Relaxed structures from a DFT study of a Si vacancy near the interface of pseudomorphic Si0.5Ge0.5 on Si(001)

They can include metastable forms and reference structures, such as a clean host or a free molecule. Learned potentials proposed many of the starting structures, and made any amorphous part.

A periodic cell (Ge60Si179, net moment 2 μB), relaxed in r2SCAN:
239
Lattice="12.174 0 0 0 12.174 0 0 0 33.1968" pbc="T T T"
Ge 7.921 0.593 0.693
Si 11.601 1.818 0.677
Si 3.056 3.02 0.734
Si 6.689 4.261 0.67
Ge 10.357 5.47 0.667
Ge 1.844 6.668 0.718
Si 5.476 7.96 0.691
Ge 9.127 9.159 0.702
Ge 0.637 10.309 0.705
Si 4.278 11.569 0.731
Ge 0.03 0.02 2.115
Si 3.658 1.205 2.117
Ge 7.257 2.45 2.112
Ge 11.002 3.627 2.103
Si 2.42 4.815 2.116
Ge 6.083 6.104 2.055
Ge 9.791 7.314 2.131
Si 1.233 8.494 2.128
Si 4.898 9.758 2.101
Si 8.487 10.959 2.128
Si 1.865 0.616 3.52
Si 5.448 1.794 3.522
Ge 9.13 3.045 3.525
Si 0.629 4.26 3.525
Ge 4.234 5.477 3.503
Ge 7.902 6.731 3.53
Si 11.638 7.881 3.522
Ge 3.059 9.15 3.514
Si 6.685 10.364 3.514
Ge 10.321 11.559 3.512
Si 6.079 0 4.906
Ge 1.221 2.43 4.948
Ge 4.86 3.621 4.949
Si 0.021 6.067 4.894
Si 3.646 7.306 4.906
Si 7.284 8.564 4.901
Ge 10.991 9.703 4.911
Si 2.464 11.005 4.911
Ge 9.722 1.214 4.995
Ge 8.494 4.875 4.97
Si 7.845 0.623 6.333
Ge 1.84 6.665 6.318
Ge 5.469 7.91 6.295
Ge 9.117 9.096 6.327
Ge 0.64 10.424 6.34
Si 4.261 11.603 6.285
Si 11.57 1.822 6.38
Si 3.031 3.062 6.371
Si 6.679 4.227 6.36
Ge 10.388 5.483 6.353
Si 7.254 2.421 7.724
Si 10.982 3.632 7.733
Ge 1.194 8.528 7.743
Ge 4.843 9.783 7.707
Ge 8.54 10.993 7.727
Si -0.001 0.044 7.79
Ge 3.648 1.222 7.752
Si 2.453 4.856 7.756
Ge 6.07 6.059 7.761
Si 9.71 7.285 7.763
Ge 9.117 3.026 9.087
Si 7.909 6.703 9.129
Si 10.369 11.557 9.145
Si 1.808 0.63 9.17
Si 5.473 1.876 9.153
Ge 0.616 4.248 9.167
Si 4.23 5.456 9.163
Ge 11.515 7.911 9.187
Ge 3.022 9.162 9.186
Ge 6.688 10.378 9.155
Si 4.82 3.653 10.546
Ge 8.499 4.881 10.526
Si 2.387 11.007 10.546
Ge 6.092 0.071 10.581
Ge 9.722 1.19 10.555
Si 1.25 2.426 10.583
Si 0.017 6.085 10.574
Ge 3.638 7.277 10.595
Ge 7.297 8.507 10.569
Si 10.9 9.762 10.559
Ge 0.566 10.377 11.946
Si 7.918 0.631 12.013
Ge 11.584 1.813 11.977
Si 3.037 3.065 11.971
Ge 6.652 4.236 11.966
Ge 10.351 5.503 11.958
Si 1.793 6.656 11.986
Si 5.473 7.898 11.975
Si 9.106 9.196 11.963
Ge 4.199 11.617 11.958
Ge 4.864 9.74 13.348
Si 3.628 1.271 13.362
Si 7.313 2.434 13.385
Ge 10.933 3.659 13.416
Si 2.416 4.867 13.378
Ge 6.04 6.096 13.422
Ge 9.668 7.357 13.375
Ge 1.176 8.503 13.367
Si 8.535 10.992 13.364
Si 12.134 12.161 13.399
Ge 1.805 0.628 14.749
Ge 5.462 1.844 14.784
Si 9.075 3.071 14.793
Si 0.609 4.286 14.761
Si 4.199 5.476 14.81
Si 7.886 6.689 14.805
Ge 11.489 7.977 14.842
Ge 3.037 9.091 14.799
Ge 6.709 10.397 14.778
Si 10.325 11.57 14.772
Si 6.055 0.017 16.209
Ge 9.69 1.222 16.182
Ge 1.192 2.479 16.192
Si 4.846 3.685 16.183
Si 8.494 4.881 16.172
Ge 12.155 6.08 16.193
Si 3.638 7.279 16.217
Ge 7.289 8.522 16.214
Si 10.866 9.819 16.246
Ge 2.412 10.96 16.206
Si 6.671 4.289 17.543
Si 7.849 0.613 17.599
Si 11.529 1.843 17.58
Si 3.055 3.065 17.567
Si 10.295 5.479 17.567
Si 1.821 6.697 17.577
Si 5.441 7.93 17.598
Si 0.546 10.364 17.575
Si 4.258 11.574 17.585
Si 9.054 9.206 17.667
Si 12.132 0.014 18.934
Si 3.641 1.23 18.924
Si 7.267 2.46 18.926
Si 10.921 3.665 18.934
Si 2.43 4.872 18.934
Si 6.071 6.101 18.929
Si 9.711 7.327 18.928
Si 1.17 8.518 18.908
Si 4.843 9.769 18.979
Si 8.351 11.028 19.091
Si 1.812 0.605 20.272
Si 5.454 1.834 20.274
Si 9.098 3.059 20.29
Si 0.596 4.259 20.279
Si 4.258 5.477 20.287
Si 7.887 6.735 20.286
Si 11.544 7.908 20.286
Si 2.993 9.112 20.258
Si 10.302 11.585 20.302
Si 6.459 10.496 20.562
Si 1.22 2.431 21.632
Si 4.881 3.647 21.637
Si 8.511 4.899 21.644
Si 0 6.085 21.641
Si 3.654 7.307 21.637
Si 10.964 9.751 21.636
Si 2.488 10.956 21.61
Si 9.716 1.234 21.657
Si 7.276 8.566 21.67
Si 4.525 11.473 22.718
Si 7.921 0.584 23.01
Si 11.572 1.825 22.997
Si 3.067 3.017 22.98
Si 6.707 4.242 23
Si 10.353 5.474 23
Si 1.839 6.676 22.993
Si 5.49 7.864 23.017
Si 9.144 9.128 23.005
Si 0.648 10.347 22.982
Si 3.801 1.129 24.191
Si 7.33 2.414 24.345
Si 2.457 4.844 24.349
Si 1.239 8.514 24.343
Si 4.921 9.743 24.297
Si 0.032 12.167 24.339
Si 10.973 3.648 24.357
Si 6.103 6.051 24.372
Si 9.756 7.3 24.359
Si 8.55 10.954 24.36
Si 1.928 0.574 25.615
Si 5.504 1.8 25.682
Si 9.155 3.03 25.713
Si 0.633 4.25 25.709
Si 4.274 5.454 25.718
Si 7.933 6.681 25.719
Si 11.588 7.907 25.714
Si 3.079 9.139 25.674
Si 6.721 10.332 25.704
Si 10.386 11.556 25.716
Si 1.284 2.402 27.016
Si 3.678 7.305 27.048
Si 2.47 10.953 27.043
Si 9.768 1.205 27.072
Si 4.888 3.621 27.06
Si 8.545 4.854 27.077
Si 0.025 6.079 27.073
Si 7.323 8.51 27.072
Si 10.983 9.73 27.079
Si 6.111 12.16 27.06
Si 7.933 0.596 28.427
Si 11.621 1.807 28.4
Si 3.068 3.028 28.424
Si 6.714 4.236 28.427
Si 10.373 5.467 28.434
Si 1.853 6.701 28.423
Si 5.495 7.897 28.424
Si 9.148 9.122 28.434
Si 0.645 10.349 28.418
Si 4.284 11.557 28.421
Si 3.67 1.205 29.79
Si 7.321 2.415 29.797
Si 10.998 3.632 29.777
Si 2.462 4.866 29.78
Si 6.096 6.066 29.784
Si 9.751 7.293 29.793
Si 1.243 8.527 29.787
Si 4.886 9.726 29.779
Si 8.538 10.951 29.795
Si 0.037 12.168 29.787
Si 9.16 3.025 31.139
Si 0.643 4.25 31.146
Si 7.915 6.685 31.149
Si 11.581 7.915 31.138
Si 6.701 10.341 31.147
Si 10.376 11.567 31.14
Si 1.856 0.599 31.166
Si 5.484 1.818 31.161
Si 4.277 5.47 31.162
Si 3.068 9.127 31.155
Si 9.783 1.214 32.514
Si 1.252 2.43 32.528
Si 4.861 3.639 32.534
Si 8.507 4.843 32.494
Si 0.022 6.086 32.481
Si 3.682 7.309 32.518
Si 7.291 8.513 32.508
Si 10.97 9.741 32.494
Si 2.486 10.951 32.529
Si 6.07 12.156 32.513

A periodic cell (Ge60Si179, charge -1, net moment 1 μB), relaxed in r2SCAN:
239
Lattice="12.174 0 0 0 12.174 0 0 0 33.1968" pbc="T T T"
Ge 7.897 0.587 0.688
Si 11.579 1.809 0.669
Si 3.032 3.014 0.725
Si 6.664 4.258 0.671
Ge 10.336 5.462 0.66
Ge 1.821 6.662 0.706
Si 5.453 7.956 0.682
Ge 9.105 9.152 0.695
Ge 0.612 10.298 0.687
Si 4.253 11.564 0.72
Ge 0.016 0.012 2.105
Si 3.644 1.202 2.11
Ge 7.244 2.447 2.109
Ge 10.989 3.622 2.097
Si 2.406 4.812 2.108
Ge 6.067 6.105 2.052
Ge 9.779 7.31 2.126
Si 1.22 8.491 2.119
Si 4.884 9.757 2.093
Si 8.473 10.954 2.124
Si 1.854 0.611 3.513
Si 5.437 1.79 3.519
Ge 9.121 3.041 3.523
Si 0.619 4.256 3.521
Ge 4.221 5.474 3.5
Ge 7.893 6.728 3.527
Si 11.629 7.879 3.518
Ge 3.048 9.147 3.508
Si 6.674 10.361 3.511
Ge 10.311 11.555 3.508
Si 6.077 -0.001 4.904
Ge 1.22 2.428 4.945
Ge 4.859 3.62 4.947
Si 0.02 6.066 4.892
Si 3.643 7.306 4.904
Si 7.283 8.564 4.9
Ge 10.991 9.703 4.91
Si 2.462 11.005 4.908
Ge 9.722 1.213 4.995
Ge 8.494 4.874 4.968
Si 7.848 0.622 6.335
Ge 1.84 6.666 6.319
Ge 5.47 7.909 6.295
Ge 9.119 9.096 6.329
Ge 0.643 10.426 6.342
Si 4.263 11.602 6.284
Si 11.573 1.822 6.382
Si 3.033 3.061 6.371
Si 6.683 4.225 6.36
Ge 10.391 5.483 6.355
Si 7.266 2.423 7.728
Si 10.993 3.635 7.738
Ge 1.205 8.532 7.747
Ge 4.854 9.786 7.708
Ge 8.553 10.996 7.733
Si 0.012 0.05 7.797
Ge 3.659 1.224 7.754
Si 2.463 4.858 7.757
Ge 6.083 6.06 7.76
Si 9.723 7.288 7.767
Ge 9.132 3.027 9.094
Si 7.924 6.704 9.133
Si 1.825 0.638 9.179
Si 5.487 1.877 9.158
Ge 0.63 4.253 9.174
Si 4.247 5.456 9.162
Ge 11.53 7.915 9.194
Ge 3.037 9.166 9.19
Ge 6.702 10.38 9.159
Si 10.385 11.56 9.155
Ge 8.52 4.886 10.533
Ge 6.115 0.076 10.588
Ge 9.749 1.196 10.569
Si 1.277 2.438 10.598
Si 4.841 3.657 10.552
Si 0.041 6.093 10.583
Ge 3.668 7.28 10.594
Ge 7.321 8.51 10.574
Si 10.925 9.767 10.571
Si 2.411 11.015 10.553
Si 7.943 0.636 12.024
Ge 11.616 1.822 11.994
Si 3.067 3.078 11.99
Ge 6.673 4.24 11.975
Ge 10.374 5.511 11.965
Si 1.831 6.66 11.989
Si 5.501 7.903 11.982
Si 9.13 9.199 11.974
Ge 0.596 10.383 11.958
Ge 4.225 11.622 11.968
Si 3.664 1.279 13.376
Si 7.341 2.441 13.395
Ge 10.969 3.675 13.429
Si 2.46 4.889 13.403
Ge 6.069 6.102 13.432
Ge 9.694 7.361 13.388
Ge 1.234 8.507 13.368
Ge 4.905 9.747 13.356
Si 8.568 10.998 13.375
Si 0.003 12.17 13.417
Ge 1.854 0.631 14.776
Ge 5.495 1.853 14.803
Si 9.108 3.083 14.797
Si 0.653 4.297 14.777
Si 7.909 6.687 14.823
Ge 11.547 7.972 14.821
Ge 3.089 9.102 14.819
Ge 6.745 10.406 14.796
Si 10.363 11.58 14.779
Si 4.242 5.508 14.851
Si 6.101 0.029 16.231
Ge 9.722 1.238 16.184
Ge 1.239 2.49 16.209
Si 4.877 3.698 16.203
Si 8.513 4.877 16.193
Ge 0.027 6.095 16.206
Ge 7.325 8.526 16.229
Si 10.954 9.811 16.213
Ge 2.495 10.969 16.24
Si 3.709 7.327 16.277
Si 7.895 0.63 17.613
Si 11.567 1.849 17.577
Si 3.094 3.073 17.599
Si 6.694 4.272 17.58
Si 10.333 5.473 17.566
Si 1.866 6.729 17.598
Si 9.162 9.168 17.604
Si 0.615 10.368 17.572
Si 4.327 11.611 17.649
Si 5.508 8.02 17.698
Si 0.043 0.026 18.913
Si 10.934 3.658 18.936
Si 2.446 4.891 18.941
Si 6.097 6.111 18.944
Si 9.768 7.317 18.927
Si 1.259 8.559 18.941
Si 3.712 1.271 18.986
Si 7.223 2.425 18.992
Si 8.537 10.985 18.98
Si 5.005 9.914 19.145
Si 1.851 0.626 20.277
Si 9.101 3.027 20.276
Si 0.602 4.263 20.277
Si 4.263 5.498 20.299
Si 7.932 6.714 20.286
Si 11.6 7.917 20.287
Si 3.082 9.196 20.318
Si 10.409 11.573 20.254
Si 5.489 1.696 20.468
Si 6.88 10.625 20.636
Si 9.673 1.161 21.608
Si 1.183 2.427 21.632
Si 4.838 3.636 21.612
Si 8.506 4.861 21.636
Si 0.004 6.082 21.643
Si 3.662 7.331 21.643
Si 10.97 9.738 21.637
Si 7.341 8.544 21.662
Si 2.466 11.007 21.677
Si 7.695 0.279 22.608
Si 4.383 11.681 22.863
Si 11.512 1.789 22.974
Si 3.014 3.041 22.991
Si 6.665 4.215 22.972
Si 10.345 5.446 22.987
Si 1.831 6.698 22.994
Si 5.494 7.923 22.998
Si 9.173 9.069 23.021
Si 0.619 10.352 22.992
Si 7.218 2.224 24.131
Si 3.616 1.184 24.315
Si 10.923 3.607 24.335
Si 2.41 4.86 24.348
Si 6.076 6.059 24.337
Si 1.214 8.522 24.349
Si 4.859 9.807 24.274
Si 8.479 10.926 24.271
Si 12.144 12.159 24.346
Si 9.757 7.251 24.369
Si 5.455 1.787 25.647
Si 9.041 2.927 25.584
Si 1.8 0.6 25.693
Si 0.577 4.24 25.699
Si 4.247 5.46 25.7
Si 7.9 6.659 25.7
Si 11.57 7.892 25.717
Si 3.059 9.14 25.671
Si 6.679 10.321 25.67
Si 10.297 11.548 25.666
Si 9.704 1.191 27.037
Si 4.868 3.616 27.032
Si 8.482 4.781 26.998
Si 3.639 7.3 27.041
Si 7.285 8.499 27.045
Si 10.923 9.729 27.044
Si 2.419 10.947 27.044
Si 6.07 12.15 27.032
Si 1.197 2.421 27.059
Si 12.16 6.062 27.071
Si 7.884 0.586 28.409
Si 11.538 1.81 28.405
Si 3.039 3.023 28.405
Si 6.679 4.226 28.41
Si 10.309 5.425 28.385
Si 1.82 6.683 28.418
Si 5.462 7.889 28.409
Si 9.104 9.111 28.414
Si 0.589 10.339 28.4
Si 4.247 11.55 28.406
Si 3.64 1.2 29.774
Si 7.284 2.406 29.785
Si 10.939 3.629 29.778
Si 2.438 4.854 29.773
Si 6.069 6.06 29.769
Si 9.705 7.265 29.755
Si 1.199 8.516 29.769
Si 4.854 9.72 29.764
Si 8.501 10.942 29.779
Si 12.165 12.163 29.77
Si 1.82 0.593 31.146
Si 9.115 3.02 31.142
Si 0.609 4.238 31.129
Si 7.884 6.677 31.138
Si 11.539 7.891 31.112
Si 3.032 9.121 31.135
Si 6.668 10.334 31.136
Si 10.339 11.556 31.129
Si 5.452 1.812 31.152
Si 4.252 5.463 31.153
Si 9.755 1.206 32.507
Si 1.225 2.422 32.516
Si 4.838 3.635 32.528
Si 8.475 4.841 32.493
Si 12.171 6.075 32.467
Si 3.658 7.307 32.505
Si 7.267 8.509 32.498
Si 10.94 9.725 32.474
Si 2.459 10.946 32.512
Si 6.045 12.151 32.505

A periodic cell (Ge60Si179, charge -2, net moment 2 μB), relaxed in r2SCAN:
239
Lattice="12.174 0 0 0 12.174 0 0 0 33.1968" pbc="T T T"
Ge 7.914 0.598 0.689
Si 11.596 1.82 0.67
Si 3.05 3.028 0.723
Si 6.679 4.269 0.669
Ge 10.348 5.474 0.664
Ge 1.838 6.674 0.708
Si 5.472 7.968 0.685
Ge 9.121 9.165 0.698
Ge 0.632 10.311 0.691
Si 4.272 11.576 0.721
Ge 0.03 0.021 2.107
Si 3.658 1.212 2.11
Ge 7.255 2.456 2.108
Ge 11.001 3.631 2.098
Si 2.418 4.821 2.109
Ge 6.08 6.113 2.054
Ge 9.79 7.32 2.129
Si 1.233 8.499 2.121
Si 4.897 9.767 2.095
Si 8.485 10.964 2.126
Si 1.867 0.617 3.514
Si 5.449 1.795 3.519
Ge 9.132 3.045 3.523
Si 0.631 4.262 3.521
Ge 4.233 5.48 3.501
Ge 7.904 6.733 3.53
Si 11.64 7.883 3.52
Ge 3.061 9.152 3.51
Si 6.686 10.366 3.513
Ge 10.324 11.56 3.509
Si 6.084 0.002 4.906
Ge 1.228 2.431 4.946
Ge 4.866 3.623 4.947
Si 0.028 6.068 4.893
Si 3.651 7.309 4.906
Si 7.29 8.566 4.902
Ge 10.998 9.704 4.911
Si 2.471 11.007 4.909
Ge 9.729 1.215 4.995
Ge 8.501 4.876 4.969
Si 7.854 0.62 6.335
Ge 1.848 6.664 6.32
Ge 5.477 7.908 6.297
Ge 9.126 9.094 6.33
Ge 0.65 10.422 6.341
Si 4.27 11.6 6.286
Si 11.58 1.819 6.382
Si 3.04 3.059 6.372
Si 6.69 4.223 6.361
Ge 10.398 5.481 6.355
Si 7.268 2.418 7.728
Si 10.996 3.63 7.737
Ge 1.209 8.527 7.748
Ge 4.856 9.781 7.711
Ge 8.554 10.992 7.734
Si 0.013 0.042 7.794
Ge 3.661 1.219 7.755
Si 2.467 4.853 7.758
Ge 6.086 6.055 7.763
Si 9.725 7.283 7.768
Ge 9.134 3.019 9.093
Si 7.926 6.697 9.135
Si 1.824 0.623 9.176
Si 5.489 1.868 9.159
Ge 0.634 4.242 9.172
Si 4.25 5.447 9.165
Ge 11.532 7.906 9.195
Ge 3.04 9.156 9.194
Ge 6.704 10.372 9.163
Si 10.386 11.552 9.154
Ge 8.52 4.875 10.533
Ge 6.111 0.066 10.592
Ge 9.744 1.186 10.567
Si 1.271 2.42 10.591
Si 4.84 3.644 10.553
Si 0.04 6.08 10.581
Ge 3.665 7.267 10.599
Ge 7.319 8.5 10.579
Si 10.922 9.757 10.57
Si 2.407 11.001 10.556
Si 7.94 0.622 12.025
Ge 11.61 1.808 11.991
Si 3.059 3.054 11.981
Ge 6.673 4.225 11.974
Ge 10.376 5.495 11.966
Si 1.827 6.641 11.99
Si 5.497 7.888 11.987
Si 9.13 9.186 11.976
Ge 0.591 10.365 11.96
Ge 4.219 11.608 11.973
Si 3.652 1.263 13.38
Si 7.339 2.425 13.397
Ge 10.963 3.657 13.432
Si 2.443 4.854 13.393
Ge 6.067 6.082 13.433
Ge 9.696 7.345 13.387
Ge 1.22 8.484 13.371
Ge 4.894 9.73 13.362
Si 8.564 10.984 13.377
Si 12.165 12.155 13.413
Ge 1.833 0.619 14.775
Ge 5.49 1.834 14.802
Si 9.105 3.062 14.804
Si 0.641 4.275 14.786
Si 4.228 5.459 14.825
Si 7.914 6.668 14.819
Ge 11.54 7.945 14.838
Ge 3.07 9.083 14.819
Ge 6.74 10.384 14.795
Si 10.359 11.562 14.782
Si 6.095 0.009 16.227
Ge 9.724 1.218 16.192
Ge 1.218 2.47 16.226
Si 4.877 3.674 16.208
Si 8.519 4.863 16.195
Ge 0.004 6.059 16.23
Si 3.673 7.263 16.23
Ge 7.323 8.501 16.222
Si 10.941 9.79 16.219
Ge 2.453 10.954 16.236
Si 7.894 0.604 17.611
Si 11.552 1.831 17.614
Si 3.086 3.054 17.599
Si 6.705 4.262 17.579
Si 10.317 5.43 17.611
Si 1.853 6.699 17.599
Si 5.469 7.924 17.616
Si 9.152 9.154 17.613
Si 0.582 10.363 17.599
Si 4.301 11.576 17.613
Si 6.097 6.089 18.947
Si 9.75 7.297 18.939
Si 1.229 8.531 18.94
Si 12.158 0.006 18.97
Si 3.682 1.229 18.965
Si 7.302 2.438 18.973
Si 10.9 3.608 19.01
Si 2.44 4.869 18.954
Si 4.922 9.776 18.999
Si 8.523 10.967 18.988
Si 1.833 0.616 20.294
Si 0.6 4.244 20.299
Si 4.263 5.488 20.306
Si 7.922 6.701 20.311
Si 11.584 7.899 20.296
Si 3.056 9.158 20.3
Si 5.496 1.809 20.354
Si 9.107 2.919 20.423
Si 6.715 10.464 20.419
Si 10.337 11.599 20.357
Si 10.967 9.727 21.641
Si 1.196 2.422 21.663
Si 4.87 3.668 21.656
Si 8.505 4.844 21.659
Si 0.003 6.074 21.657
Si 3.664 7.324 21.653
Si 7.333 8.552 21.663
Si 2.462 10.98 21.664
Si 6.279 0.176 21.877
Si 9.545 1.04 21.896
Si 11.516 1.784 22.983
Si 3.037 3.041 23.003
Si 6.692 4.225 23.037
Si 10.342 5.462 23.006
Si 1.834 6.699 23.004
Si 5.496 7.934 23.007
Si 9.15 9.173 23.033
Si 0.62 10.358 23
Si 4.317 11.615 22.981
Si 7.278 2.209 24.119
Si 8.566 11.192 24.116
Si 10.934 3.616 24.35
Si 6.09 6.088 24.35
Si 9.749 7.309 24.348
Si 4.905 9.784 24.346
Si 0.007 0.003 24.37
Si 3.654 1.222 24.369
Si 2.43 4.867 24.36
Si 1.233 8.533 24.357
Si 9.036 2.965 25.594
Si 6.805 10.43 25.589
Si 1.831 0.614 25.715
Si 5.52 1.847 25.656
Si 0.59 4.255 25.705
Si 4.265 5.48 25.712
Si 7.921 6.697 25.707
Si 11.574 7.917 25.712
Si 3.074 9.148 25.699
Si 10.318 11.549 25.662
Si 6.106 0.008 27.015
Si 9.733 1.214 27.024
Si 8.516 4.817 27.009
Si 7.322 8.576 27.005
Si 1.218 2.441 27.071
Si 4.882 3.641 27.05
Si 0.001 6.086 27.069
Si 3.659 7.314 27.06
Si 10.957 9.755 27.054
Si 2.448 10.963 27.067
Si 7.915 0.61 28.401
Si 11.552 1.828 28.407
Si 3.055 3.05 28.419
Si 6.704 4.256 28.412
Si 10.331 5.458 28.399
Si 1.833 6.703 28.425
Si 5.504 7.931 28.389
Si 9.13 9.136 28.411
Si 0.615 10.354 28.416
Si 4.289 11.571 28.401
Si 0.011 0.009 29.775
Si 3.664 1.217 29.773
Si 7.306 2.427 29.78
Si 10.96 3.65 29.78
Si 2.448 4.876 29.784
Si 6.095 6.094 29.761
Si 9.727 7.295 29.763
Si 1.223 8.535 29.783
Si 4.88 9.74 29.763
Si 8.524 10.966 29.776
Si 1.843 0.608 31.146
Si 9.134 3.038 31.142
Si 0.623 4.256 31.139
Si 4.275 5.488 31.147
Si 7.905 6.698 31.14
Si 11.559 7.914 31.122
Si 3.06 9.136 31.139
Si 6.694 10.352 31.136
Si 10.359 11.574 31.132
Si 5.475 1.831 31.15
Si 9.772 1.222 32.508
Si 1.244 2.436 32.517
Si 4.855 3.653 32.523
Si 8.49 4.857 32.493
Si 0.009 6.093 32.474
Si 3.679 7.321 32.509
Si 7.285 8.525 32.5
Si 10.958 9.744 32.482
Si 2.478 10.961 32.513
Si 6.063 12.167 32.504
